DFT results

At the RPBE on r2SCAN geometries level, B on Ti's site in amorphous Ti42C17N41 (mean over sites) (remark: not checked against measurements; a learned potential made the glass; some hops differ from the host atom's; only 1 site gave a value; sites were chosen for an easy hop of the host's atom) shows a solute–vacancy binding energy for an adjacent Ti vacancy (positive = attraction) of 0.09 eV and a vacancy-hop activation energy relative to Ti self-diffusion (migration barrier difference minus binding energy) of 1.03 eV.